DFT results

crystal, space group, case, method, result
MoCoP, P-62m, -, PBEsol+DMFT, largest paramagnetic-state d-shell local moment at long times 0.137 μ_B; largest instantaneous d-shell moment m_inst 1.742 μ_B; quasiparticle mass enhancement 1/Z 1.253
CsNbCl6 (cesium hexachloroniobate(V)), R-3, -, r2SCAN meta-GGA, ΔHf -1.8 eV per atom
vacancy-ordered double perovskite rubidium hexabromopalladate, Fm-3m, -, WC, calculated Eg (direct) 0.434 eV
Hf2PtS6, P-3m1, -, r2SCAN+D3(BJ), lowest q = 0 optical phonon frequency ν_opt (minus sign if imaginary) 21.63 cm⁻¹
Rb2Cs2HgP2, R-3m, -, TPSS, calculated Eg (direct) 1.266 eV
CaMg5P4, P-3m1, +2.4% biaxial strain in the (0001) plane, DFT (PBEsol), "lowest q = 0 optical phonon frequency ν_opt (minus sign if imaginary) 87.97 cm⁻¹; mean high-frequency relative permittivity 8.892; n_avg (long-wavelength limit, mean over directions) 2.982; signed birefringence (nε − nω) 0.086"
BaPt2Li4, I4/mmm, on the lattice of BaPt2Au4, r2SCAN meta-GGA, mean nearest-neighbor separation 2.832 angstrom; average of the 11 shortest interatomic distances from the Li site 3.000 angstrom
Mg2CdZnO4, P4mm, -4.5% equibiaxial strain in (001), r2SCAN meta-GGA, a-axis length 2.966 angstrom; lattice constant c 9.784 angstrom; calculated density 5.603 g cm⁻³; mean nearest-neighbor separation 2.043 angstrom; shortest bond length from Mg to its first coordination sphere 1.985 angstrom; maximum distance from Mg to its first-shell neighbors 2.482 angstrom